Task: estimate the MACE-MPA-0 (machine-learned potential) result for a substitutional Ni impurity at the Fe site (12-fold site) in tetragonal diiron arsenide in P4/nmm, no. 129 (1/16 substitution).
Answer: energy of substitution -0.1 eV

Q: What does r²SCAN give for the (11-20) face of rhombohedral AgCrTe2 in R3m, no. 160 (slab thickness = 4.1 Å)?
A: The work function Φ is 5.1 eV.